Simulation summary

HfTaNbRu3 in P4mm by HSE12 → calculated VBM–CBM gap 0.00 eV